Formula, Symmetry, Case, Method, Result
TaNbV2O10, "Pm, No. 6", +2.25% shear deformation between [010] and [100], GGA-PBE, mean NN distance 1.774 Å; min. V–1NN distance 1.596 Å; longest V–neighbour distance in the first coordination sphere 1.757 Å
Ca2TiRuO6, "I4/m, No. 87", with the lattice vectors of Sr2TiRuO6, GGA-PBE, mean NN distance 2.089 Å; average Ca-site bond length (12 nearest neighbors) 2.798 Å
IrPtGeSi, "Pm, No. 6", "(010)-plane biaxial strain: +1%, cell clamped out of plane", GGA-PBE, mean NN distance 2.462 Å; min. Ge–1NN distance 2.482 Å; longest Ge–neighbour distance in the first coordination sphere 2.982 Å
Zr2N2ClBr, "Pmm2, No. 25", with the lattice vectors of Ti2N2ClBr, PBE+D3(BJ), mean NN distance 2.240 Å; average Zr-site bond length (4 nearest neighbors) 2.082 Å
ordered Ga0.5In0.5N, "R-3m, No. 166", with the lattice vectors of ScInN2, GGA-PBE, mean NN distance 2.276 Å; average Ga-site bond length (6 nearest neighbors) 2.242 Å
PbSnNb2O6, "P4/mmm, No. 123", "(100)-plane biaxial strain: +2.4%, cell clamped out of plane", GGA-PBEsol, mean NN distance 2.208 Å; min. Sn–1NN distance 2.880 Å; longest Sn–neighbour distance in the first coordination sphere 2.915 Å
Os2AgZn4Ga, "R-3m, No. 166", with the lattice vectors of Os2MgZn4Ga, GGA-PBE, mean NN distance 2.642 Å; average Ag-site bond length (8 nearest neighbors) 2.652 Å
Fe5CoS6, P-3m1, on the lattice of Fe5CoSe6, GGA-PBE, mean NN distance 2.496 Å; average S-site bond length (6 nearest neighbors) 2.538 Å